DFT results

- Sc2O2Se [No. 70]: r²SCAN O NQCC (absolute value) 0.893 MHz, highest O NQR frequency 0.262 MHz, main component V_zz of the EFG tensor at Se 7.71 ×10²¹ V/m², η_Q(Se) 0.40
- CsHfPS5 [P-1]: r2SCAN+rVV10 Hf NQCC (absolute value) 633 MHz, highest Hf NQR frequency 128 MHz, main component V_zz of the EFG tensor at P -3.11 ×10²¹ V/m², η_Q(P) 0.71
- ScCuS2 [No. 12]: r²SCAN Sc NQCC (absolute value) 1.86 MHz, highest Sc NQR frequency 0.392 MHz
- RuMgCsCl6 [No. 149]: r2SCAN+rVV10 Mg NQCC (absolute value) 1.13 MHz, highest Mg NQR frequency 0.324 MHz, main component V_zz of the EFG tensor at Ru 16.6 ×10²¹ V/m², η_Q(Ru) 0.81, Ru NQCC (absolute value) 185 MHz, highest Ru NQR frequency 50.4 MHz
- AlCo2Pr2 [No. 71]: r²SCAN Al NQCC (absolute value) 7.14 MHz, highest Al NQR frequency 2.01 MHz
- Lu3Mn3Ga2Si [P-62m]: r²SCAN Mn NQCC (absolute value) 23.7 MHz, highest Mn NQR frequency 6.41 MHz, main component V_zz of the EFG tensor at Ga 2.40 ×10²¹ V/m², η_Q(Ga) 0.46, Ga NQCC (absolute value) 9.93 MHz, highest Ga NQR frequency 5.14 MHz
- Fe2AlO2(BO3) [Pbam]: r2SCAN+U B NQCC (absolute value) 2.55 MHz, highest B NQR frequency 1.27 MHz
- SrBiO2Cl [Cmcm]: r²SCAN Bi NQCC (absolute value) 434 MHz, highest Bi NQR frequency 71.7 MHz, main component V_zz of the EFG tensor at O 5.72 ×10²¹ V/m², η_Q(O) 0.80, O NQCC (absolute value) 3.54 MHz, highest O NQR frequency 0.967 MHz
- LaNi2GaAs [P4/nmm]: r²SCAN Ga NQCC (absolute value) 10.9 MHz, highest Ga NQR frequency 5.46 MHz, main component V_zz of the EFG tensor at As 3.23 ×10²¹ V/m², η_Q(As) 0.00, As NQCC (absolute value) 24.3 MHz, highest As NQR frequency 12.1 MHz
- AlZn2CaSi [No. 44]: r²SCAN Al NQCC (absolute value) 6.19 MHz, highest Al NQR frequency 1.83 MHz, main component V_zz of the EFG tensor at Si 0.60 ×10²¹ V/m², η_Q(Si) 0.34
- NiTi2P3O12 [No. 167]: r2SCAN+U Ti NQCC (absolute value) 25.8 MHz, highest Ti NQR frequency 5.53 MHz, main component V_zz of the EFG tensor at P 1.21 ×10²¹ V/m², η_Q(P) 0.43
- Al3O3N [No. 166]: r²SCAN N NQCC (absolute value) 0.709 MHz, highest N NQR frequency 0.531 MHz